## CsNaV2O6 (C2/c)
DFT-HSE06 results
calculated band gap: 4.5 eV